Crystal & Space group & System & measured & Method & Remark & Result \\
\hline
ScB2N3 & C2/m & - & - & LDA & doubtful: it includes the strain energy of another functional's geometry & formation enthalpy -1.49 eV atom⁻¹ \\
gallium phosphide & #216 & on the lattice of GaAs & unstrained GaP (zincblende, F-43m): smallest direct gap 2.78 eV (300 K, at zone centre) & HSE06@PBE & - & theoretical E_g^dir 1.250 eV \\
Y5Ga2N7 & #160 & - & - & PBEsol & - & D_calc 5.046 g cm⁻³; mean NN distance 2.121 Å; lattice parameter a 3.561 Å; length of lattice vector c 61.33 Å; mean distance between the yttrium site and the 4 closest atoms 2.226 Å \\
Nb4AsP3 & Pmm2 & +2% biaxial strain in the (001) plane, other dimensions held & - & PET-OMat-S (machine-learned potential) & - & strain energy E_s 17.62 meV per atom; direction-averaged in-plane stress σ_ip (positive for tension) 8.079 GPa \\
zinc-blende ZnSe & F-43m & +3.6% biaxial strain in the (001) plane, other dimensions held & unstrained ZnSe (F-43m): static permittivity 9.1 (unclamped) & PBEsol & doubtful & static relative permittivity 11.7 \\
LuTaS4 & #115 & - & - & PBEsol & - & lowest Γ-point phonon frequency excluding acoustic modes (imaginary reported as negative) -73.58 cm-1 \\
Li3TaNb2O9 & Cm & - & - & MACE-MPA-0+D3(BJ) (machine-learned potential) & - & G_H 26.73 GPa; VRH-averaged elastic modulus E 75.41 GPa; Hill-averaged Poisson ratio 0.411; v_L (polycrystal) 6.163 km/s; polycrystalline shear wave velocity 2.400 km/s; Debye temperature derived from elastic moduli 347.4 K \\
InGaP2 & Pmn21 & +1% uniaxial strain along [100] & - & PBEsol & - & longest In–neighbour distance in the first coordination sphere 2.546 Å; avg. transverse strain ε_T -0.251 % \\